compound	space group	functional	remark	reciprocal of the direction-averaged inverse hole effective mass [m₀]
NiPt2Ti3Si3	Imm2	PBEsol	doubtful	1.390
chalcopyrite ZnGeN2	-	GLLB-SC	-	0.467